{"formula": "Bi5SbS9", "case": "sheet", "xc": "DFT-LDA", "ionization potential [eV]": 6.41}
{"formula": "GaAl6N7", "sg": "R3m", "case": "at 5 GPa", "xc": "DFT (PBEsol)", "hole mass (harmonic mean over directions) [m_e]": 0.730}
{"formula": "GeSnSe4", "case": "sheet", "xc": "PBE0@PBE", "calculated band gap [eV]": 1.54}
{"formula": "Ga3PAs2", "sg": "P3m1", "case": "P3m1 order with 17% unlike pairs", "xc": "DFT (PBEsol)", "energy of formation [eV per atom]": -0.33}
{"formula": "Mo2N4TaW", "sg": "P3m1", "xc": "PET-OMat-S (machine-learned potential)", "energy of formation [eV per atom]": -0.55}
{"formula": "Ge2SnTa", "sg": "P3m1", "xc": "PET-OMAD-S (machine-learned potential)", "lowest optical phonon at the zone centre (negative if imaginary) [cm⁻¹]": 21.10}
{"formula": "L12 GaPt3", "sg": "Pm-3m", "xc": "DFT (PBE)", "elastic constant C44 [GPa]": 93.92, "Poisson's ratio (Hill average)": 0.338, "longitudinal speed of sound in a polycrystal [km/s]": 4.245, "transverse speed of sound in a polycrystal [km/s]": 2.098, "elastic Debye temperature [K]": 282.5}
{"formula": "BP2Sc", "sg": "C2/m", "xc": "SCAN", "remark": "doubtful: it includes the strain energy of another functional's geometry", "energy of formation [eV per atom]": -0.65}
{"formula": "ZnTe", "sg": "F-43m", "case": "at 1 GPa", "xc": "DFT (PBE)", "remark": "doubtful", "static permittivity": 11.7, "expt.": "ZnTe (sphalerite, F-43m) at ambient pressure: static permittivity 9.67"}
{"formula": "Si7Sn", "sg": "P3m1", "case": "+2% biaxial strain in the (0001) plane, other dimensions held", "xc": "PET-MAD-S 1.6 (machine-learned potential)", "energy relative to the unstrained cell [meV/atom]": 10.06, "mean in-plane stress, positive in tension [GPa]": 3.555}
{"formula": "BaO2SeSn", "sg": "P4/mmm", "xc": "DFT (PBE)", "density [g/cm³]": 6.095, "mean distance to the nearest neighbour [Å]": 2.447, "lattice constant a [Å]": 4.343, "lattice constant c [Å]": 5.301, "mean distance from the Se site to its 2 nearest neighbours [Å]": 2.650}
{"formula": "Al4IrPd", "sg": "P4/mmm", "xc": "DFT-LDA", "density of states within about 0.2 eV of the Fermi level [states/eV per atom]": 0.435}